With DFT-PBEsol, we obtain for wurtzite CdSe in P6_3mc, no. 186 a total energy per atom referenced to the zinc-blende (B3) structure of 1.20 meV atom⁻¹.
Calculations on rock-salt BN with PET-OMAD-S (machine-learned potential) yield a total energy per atom referenced to the zinc-blende (B3) structure of 1684 meV atom⁻¹.